DFT-HSE06 gives a regular C-C bond with added H near the interface of SiO2 on the polar faces of 4H-SiC (model 4) (1.1 Å into the 4H-SiC from interface 1, the Si face, (0001), of 4H-SiC against SiO2) (remark: one site in one model; shallow levels aren't counted; the passivant doesn't stay bonded at the defect; the defect moves or rebonds away from this site) a stable charge state q at E_F = E_V (4H-SiC) of 1 e and a most stable charge state when E_F lies at the CBM of 4H-SiC of -1 e.